Simulation summary

AgIn₆Au₅Sn₃ (space group P1, #1) by HSE06 => density of states within about 0.4 eV of the Fermi level 0.302 states/eV per atom
HfGe₅N₈ (space group R3̄m, #166), N-site P (next to 4 Ge), 1 in every 16 substituted by r2SCAN+D3(BJ) => substitution energy 2.18 eV
MgSnBi₂ (space group I4̄2d, #122) by vdW-DF-cx (remark: doubtful: it includes the strain energy of another functional's geometry) => energy of formation 0.04 eV per atom
Zr₃NbCu₂ (space group P4/mmm, #123), neutral vacancy on the Nb sublattice, 24-atom supercell, referenced to the pure elements by PBEsol => defect formation energy 1.45 eV
Mg₂Zr₂Zn (space group I4/mmm, #139), (001)-oriented surface, 10.3 Å thick film by PBEsol => density of states within about 0.2 eV of the Fermi level 0.753 states/eV per atom
Ti6RuCu5 (space group P4mm), neutral Ti-on-Ru antisite, 48-atom cell, from the pure elements by r²SCAN => defect formation energy 0.96 eV
OsSbS (space group P2₁/c, #14) by PET-MAD-S 1.6 (machine-learned potential) => energy of formation -0.36 eV per atom
BaCa₂Au₂ (space group Cmc2₁, #36), neutral vacancy on the Ca sublattice (4-fold site), supercell of 30 atoms by r²SCAN => mean outward shift of the defect site's first shell of neighbours 0.308 Å, largest shift of a host atom 0.549 Å